Calculations on RbPbBr3 (space group Pnma) (ion: Br, by: vacancy, directions: 1) with a search for hops corrected in HSE06 (with a learned potential, which alone relaxed some or all structures) (remark: here with no correction for the supercell's size) yield a Br vacancy migration barrier along the lowest-energy path (HSE06) of 0.058 eV.

With a search for hops corrected in HSE06 (with a learned potential, which alone relaxed some or all structures), we obtain for Cs2PbBr6 (space group Fm-3m) a Br vacancy migration barrier along the lowest-energy path (HSE06) of 0.924 eV.